Crystal	Symmetry	Case	Method	Result	observed
coesite (silicon dioxide)	-	+2% biaxial strain in the (100) plane	DD-RSH-CAM	lowest photon energy hν with α ≥ 10 μm⁻¹ 11.91 eV; reflectance at 589 nm 3.565 %; index of refraction at 589 nm 1.466; imaginary refractive index (589 nm) 0.000; index of refraction at 193 nm 1.519; imaginary refractive index (193 nm) 0.000	unstrained SiO2 (coesite, C2/c): refractive index 1.6 (at 589 nm)
ZrSnSe4	P2/m	-	DFT-HSE06	electronic DOS in a window of about ±0.2 eV centered on the Fermi energy 0.054 states/eV per atom	-
VPt4	C2/m	-	PET-OMat-S (machine-learned potential)	bulk modulus B_0 235 GPa	-
Hf-Ni-Cu compound Hf8NiCu3	P4/mmm, No. 123	-	PET-OMat-S (machine-learned potential)	formation enthalpy -0.2 eV/atom	-
BaP2O4H4	Ccce, No. 68	+0.5% uniaxial strain along [001]	r²SCAN+D3(BJ)	largest P–ligand distance in the first coordination shell 1.512 Å	-
sodium titanium nitride (Na2TiN2)	P-3m1, No. 164	-	DFT-HSE06	calculated E_g 0.0 eV	-
Cs2NaYbI6	Fm-3m	-	SevenNet-0 (machine-learned potential)	formation enthalpy -1.5 eV/atom	-
tantalum nickel oxide (Ta3NiO8)	Cm, No. 8	-	r²SCAN+rVV10	atomic volume 13 Å^3/atom	-
InSiS3	P-31m	+3% uniaxial strain along [1-100]	HSE06+D3	calculated minimum direct band gap 2.882 eV; strain energy E_s 6.251 meV atom⁻¹; tension-positive uniaxial stress 2.951 GPa	-
Mo3S4Se2	Cm, No. 8	-	GW (G₀W₀@HSE06)	calculated E_g 1.5 eV	-
Fe-Ga-In compound FeGaIn	Pmmm, No. 47	spins alternating (001) planes	DFT-r2SCAN	total magnetic moment per atom 0.0 μ_B/atom	-
H8Ni3P2O12	P2_1/c, No. 14	-	DFT-PBEsol	lowest optical phonon frequency at Γ (imaginary shown as negative) 90.96 1/cm	-